Crystal & Space group & System & Functional & Result \\
\hline
B82-Zr2Al & P63/mmc & (0001) surface, ending in Zr over ZrAl and, on the other side, ending in ZrAl over Zr & r2SCAN & mean surface energy 1.94 J/m²; mean tensile surface stress averaged over directions 1.8 N/m \\
tetragonal MgGa2SiN4(110) slab & I-42m, tetragonal & N termination above 2 Ga and, on the other side, MgSiN2 termination above N & r2SCAN & mean surface energy 2.14 J/m²; filled surface states above valence top 0.45 eV; empty surface states below conduction bottom 0.33 eV; mean tensile surface stress averaged over directions -0.3 N/m \\
hexagonal Y10NiAl3(10-10) slab & P63/mmc, hexagonal & 2 Y termination above Y and, on the other side, Y termination above 2 Al & r2SCAN & mean surface energy 1.13 J/m²; mean tensile surface stress averaged over directions 1.3 N/m \\
tetragonal FeCo3Ga2(100) slab & P4/mmm, tetragonal & FeGa2 termination above 3 Co and, on the other side, 3 Co termination above FeGa2 & r2SCAN & mean surface energy 2.43 J/m²; mean tensile surface stress averaged over directions 2.4 N/m \\
Co3SnB & Pm-3m & (110) surface, ending in 2 Co over CoSnB and, on the other side, ending in CoSnB over 2 Co & r2SCAN & mean surface energy 2.09 J/m²; mean tensile surface stress averaged over directions 2.4 N/m \\
TaP & I41md & (103) surface, ending in Ta over TaP and, on the other side, ending in P over TaP & r2SCAN & mean surface energy 2.51 J/m²; mean tensile surface stress averaged over directions 1.5 N/m \\
orthorhombic Sc2NiIrAl4(001) slab & Amm2, orthorhombic & Sc termination above 2 Al & r2SCAN & mean surface energy 1.48 J/m²; mean tensile surface stress averaged over directions -0.2 N/m \\
eta-TiNi3(10-11) slab & P63/mmc, hexagonal & TiNi termination above TiNi3 and, on the other side, 2 Ni termination above TiNi3 & r2SCAN & mean surface energy 2.68 J/m²; mean tensile surface stress averaged over directions 2.5 N/m \\
NaBa2OsO6 & Fm-3m & (100) surface, ending in half a plane of O over 2 Ba and, on the other side, ending in half a plane of O over NaOsO4 & r2SCAN & mean surface energy 1.00 J/m²; mean tensile surface stress averaged over directions 0.6 N/m \\
monoclinic Fe3Si4(100) slab & C2/m, monoclinic & Si termination above Fe & r2SCAN & mean surface energy 1.70 J/m²; mean tensile surface stress averaged over directions -0.2 N/m \\
BeGeAsP & Cc & (001) surface, ending in half a plane of AsP over BeGe & r2SCAN & mean surface energy 1.15 J/m²; empty surface states below conduction bottom 0.46 eV; mean tensile surface stress averaged over directions 1.0 N/m \\
cubic Y6In2N(100) slab & Fm-3m, cubic & Y4N termination above Y2In2 and, on the other side, Y2In2 termination above Y4N & r2SCAN & mean surface energy 1.02 J/m²; mean tensile surface stress averaged over directions 1.7 N/m \\
orthorhombic Mn2CoAl2B2(010) slab & Cmmm, orthorhombic & Al termination above Co and, on the other side, Mn termination above B & r2SCAN & mean surface energy 1.90 J/m²; mean tensile surface stress averaged over directions 1.1 N/m \\
monoclinic Ag2HgSnTe3S(110) slab & Cm, monoclinic & half a plane of Hg termination above Te & r2SCAN+rVV10 & mean surface energy 0.35 J/m²; mean tensile surface stress averaged over directions 0.2 N/m \\
tetragonal ordered GeTe0.8Se0.2(1110) slab & I4/mmm, tetragonal & Ge4.5Te4Se (out of Ge5Te4Se) termination above Ge5Te4Se and, on the other side, 0.5 Ge (out of Ge5Te4Se) termination above Ge5Te4Se & r2SCAN+rVV10 & mean surface energy 0.47 J/m²; mean tensile surface stress averaged over directions 0.1 N/m \\
orthorhombic Sr3CaCu4O8(010) slab & Pmmm, orthorhombic & Sr3CaO4 termination above Cu4O4 and, on the other side, Cu4O4 termination above Sr3CaO4 & r2SCAN & mean surface energy 1.20 J/m²; mean tensile surface stress averaged over directions 2.4 N/m \\
NdNi2Sn2 & P4/nmm & (001) surface, ending in Nd over Sn and, on the other side, ending in Ni over 2 Sn & r2SCAN & mean surface energy 1.29 J/m²; mean tensile surface stress averaged over directions -0.2 N/m \\
tetragonal ordered In0.5Al0.5P(001) slab & I-42d, tetragonal & half a plane of InAl termination above 2 P & r2SCAN & mean surface energy 1.23 J/m²; empty surface states below conduction bottom 0.50 eV; mean tensile surface stress averaged over directions 0.0 N/m \\
LuCo3B2 & P6/mmm & (11-20) surface, ending in LuCoB2 over 2 Co and, on the other side, ending in 2 Co over LuCoB2 & r2SCAN & mean surface energy 2.88 J/m²; mean tensile surface stress averaged over directions -1.9 N/m \\
hexagonal CaNiAs(10-11) slab & P-6m2, hexagonal & Ni termination above Ca and, on the other side, As termination above Ca & r2SCAN & mean surface energy 1.01 J/m²; mean tensile surface stress averaged over directions 0.5 N/m \\
A15 Ta3Au & Pm-3n & (100) surface, ending in Ta over Ta2Au and, on the other side, ending in Ta2Au over Ta & r2SCAN & mean surface energy 2.57 J/m²; mean tensile surface stress averaged over directions 3.0 N/m \\
tetragonal AgMg2InSe4(110) slab & I-42m, tetragonal & Mg2Se2 termination above AgInSe2 and, on the other side, AgInSe2 termination above Mg2Se2 & r2SCAN+rVV10 & mean surface energy 0.56 J/m²; filled surface states above valence top 0.20 eV; mean tensile surface stress averaged over directions 0.3 N/m \\
rhombohedral Y2NS(10-11) slab & R-3m, rhombohedral & S termination above Y and, on the other side, Y termination above N & r2SCAN & mean surface energy 1.50 J/m²; mean tensile surface stress averaged over directions 1.9 N/m \\
Ag2HgSnSe2S2 & Fmm2 & (010) surface, ending in Ag2Se2 over HgSnS2 and, on the other side, ending in HgSnS2 over Ag2Se2 & r2SCAN+rVV10 & mean surface energy 0.55 J/m²; mean tensile surface stress averaged over directions 0.8 N/m \\